* BiSrNa2H (P4/mmm): r²SCAN+rVV10 mean Bader basin volume (Na) 10.6 Å³, mean Bader basin volume (Sr) 21.3 Å³, mean Bader basin volume (Bi) 63.6 Å³, mean Bader basin volume (H) 15.9 Å³